| crystal | symmetry | system | functional | remark | result |
|---|---|---|---|---|---|
| amorphous TiO<sub>2</sub> film surface with an areal OH density of 4.1/nm² | - | reaction O-H* + MoCl5 → O-MoCl4* + HCl at a full inhibitor layer of (dimethylamino)trimethylsilane (bound by SiMe3(NMe2) + H* → SiC3H9* + C2H7N; 3.4 per nm²), less one molecule per cell,, 1.46 nm² cell | optB88-vdW//r²SCAN+rVV10 | not checked against measurements; one patch of a glass that a learned potential made | TS energy relative to separated reactants -0.30 eV; activation barrier from the adsorbed state 0.73 eV; inhibitor-induced shift in transition-state energy (inhibited minus uninhibited surface, each at its best site) 0.60 eV; ΔE<sub>r</sub> for forming the adsorbed products from the non-interacting reactants -1.47 eV; reaction energy including product desorption, relative to the separated reactants -1.13 eV |
| gaseous Hdmap | - | 10 Pa in 100 Pa of N2, Hdmap: 1-dimethylamino-2-propanol | unimolecular rate theory on CCSD(T)//PBE0-D3(BJ) | the same calculation in ωB97M-V missed its lab check on main-group rates; faster routes may be missing | decadic logarithm of the maximum total rate coefficient for single-step unimolecular decomposition in s⁻¹ at 100 °C -25.5; decadic logarithm of the maximum total rate coefficient for single-step unimolecular decomposition in s⁻¹ at 200 °C -16.0; decadic logarithm of the maximum total rate coefficient for single-step unimolecular decomposition in s⁻¹ at 300 °C -9.6; decadic logarithm of the maximum total rate coefficient for single-step unimolecular decomposition in s⁻¹ at 400 °C -5.0; lower-limit temperature for total one-step unimolecular decomposition at 0.01 s⁻¹ 490 °C |
| W | Im-3m | Hf on W's site at the top of the slip by 1/2[11-1] on (112) | PBEsol on r²SCAN geometries | not checked against measurements | segregation energy at the site closest to the fault plane (negative = bound) -0.157 eV |
| gaseous SnF4(NHMe2) | - | name: (dimethylamine)tetrafluorotin | PBE0-D3(BJ)//ωB97X-D3(BJ) | not checked against measurements | vertical ionization potential 11.59 eV; IE_ad (cation made up of loosely associated fragments) 9.07 eV; EA (vertical) 0.30 eV; EA_adiab 1.43 eV; E(neutral) − E(anion) at the anion's equilibrium geometry 3.21 eV |
| amorphous In-Ga-Zn oxide (In:Ga:Zn = 4:2:3) | - | O atom (of a hydroxyl; neighbours Ga at 1.89 Å (which has 5 O), Zn at 1.93 Å (4 O); H at 0.995 Å; 0.99 Å from the defect) at interstitial H (charge +1; as a hydroxyl; nearest metals Ga at 2.3 Å, Zn at 2.4 Å, Ga at 2.8 Å, In at 3.1 Å and Zn at 3.2 Å) | LAK on r²SCAN geometries | such values missed their lab check; a learned potential made the glass; the sign means little, as η is near 1 | electric quadrupole coupling constant C_Q of the O-17 nucleus -5.23 MHz; electric-field-gradient (EFG) asymmetry η 0.78 |
| AgO | #131 | r2SCAN structure | r2SCAN | - | specific Sharvin conductance, (001) plane 0.511 ×10¹⁵ S/m²; specific Sharvin conductance, (100) plane 0.345 ×10¹⁵ S/m²; specific Sharvin conductance, (110) plane 0.359 ×10¹⁵ S/m²; specific Sharvin conductance, (101) plane 0.425 ×10¹⁵ S/m²; specific Sharvin conductance, (111) plane 0.406 ×10¹⁵ S/m² |
| aqueous conversion of [Cu(C5H5N)(H2O)2]⁺ (distorted T-shaped, singlet, ligand bound by 1 ring N) to [Cu(C5H5N)(H2O)]⁺ (linear, singlet, ligand bound by 1 ring N) | - | balanced by liquid water; ligand, in any protonation state: pyridine | LC-ωPBE-D3(BJ)/SMD//B3LYP-D4 with no outer waters | not checked against measurements | standard Gibbs energy change at 25 °C -5.4 kJ mol⁻¹ |
| Li/In co-substituted wurtzite ZnO with cation-site fractions of 25% Li and 25% In | - | stress-free, one quasi-random Zn24Li12In12O48 cell | r²SCAN+rVV10 | - | ECN of Zn 3.9; mean bond distance of Zn to its bonded neighbours 1.964 angstrom; ECN of Li 3.6; mean bond distance of Li to its bonded neighbours 1.949 angstrom; ECN of In 4.2; mean bond distance of In to its bonded neighbours 2.089 angstrom |
| the gas-phase ion-pair formation e⁻ + AlMe2Ph → AlMePh⁺ + CH3⁻ + e⁻ | - | - | PBE0-D3(BJ)//ωB97X-D3(BJ) | not checked against measurements | reaction threshold energy from thermochemistry at 0 K 9.61 eV |
| InGaZnO<sub>4</sub> | #10 | Zn<sub>Ga</sub>–Mg<sub>Zn</sub> center, Ga and Zn ordered in rows, charge 0, spin 1/2, about C1 symmetry, nucleus: O with 1 Mg at 2.00 Å and 3 In at 2.17 to 2.18 Å, 2.85 Å from the atom with the most spin | DD-PBE0 on HSE06 geometries | - | isotropic hyperfine parameter a for ¹⁷O -2.86 MHz; anisotropic part b of the ¹⁷O hyperfine interaction (A∥ = a<sub>iso</sub> + 2b) -5.08 MHz; C<sub>Q</sub>(¹⁷O) 1.84 MHz; Voronoi spin population of the atom 0.027 electrons |
| splitting of surface-bound MoO<sub>2</sub>(NH<sub>3</sub>) into surface-bound MoO<sub>2</sub>(NH<sub>2</sub>) and one hydrogen adatom on the (001) face of beta-Mo<sub>2</sub>N terminated by molybdenum and nitrogen | - | - | RPBE//rev-vdW-DF2 | - | forward activation barrier from the adsorbed reactant 1.53 eV |
| ZrSi2 | Cmcm | interstitial Si, in an open site, not as a dumbbell, lowest such form found | RPBE + dilute-defect thermodynamics | not checked against measurements | effective defect formation energy E<sub>f</sub>,eff from the local Arrhenius slope of concentration at 300 °C, stoichiometric compound 2.82 eV; Arrhenius formation energy at 300 °C in Si-rich material (0.2 at.% excess Si) 2.31 eV; Arrhenius formation energy at 300 °C in Zr-rich material (0.2 at.% excess Zr) 3.84 eV |